formula  system  method  remark  minimum adsorbate–surface C–Rh distance [Å]  carbon–carbon bond length in the adsorbate [Å]  intramolecular C–H bond length of the adsorbed species [Å]
adsorbed CCHC on Rh(111) with preadsorbed O at 7.9 atoms/nm²  slab area 1.01 × 10⁻¹⁴ cm² per cell  rev-vdW-DF2  the layer rearranges into a higher form than its reference, and a lower one may exist; the search may have missed a lower arrangement of the layer  1.94  1.44  1.09